{"compound": "ReHf", "space_group": "P-6m2", "system": "using the HfMn cell parameters", "method": "PBE", "DOS within ~0.4 eV of EF [states/eV per atom]": 1.131}
{"compound": "rock-salt InN", "space_group": "Fm-3m", "system": "started as Cmcm", "method": "PBE+D3", "DOS within ~0.4 eV of EF [states/eV per atom]": 0.042}
{"compound": "SnSi₉C₂", "space_group": "Cm", "method": "SCAN", "DOS within ~0.4 eV of EF [states/eV per atom]": 0.099}
{"compound": "MnLiSeTe", "space_group": "Cm", "method": "LDA", "DOS within ~0.4 eV of EF [states/eV per atom]": 0.321, "largest on-site spin moment [μB]": 3.686}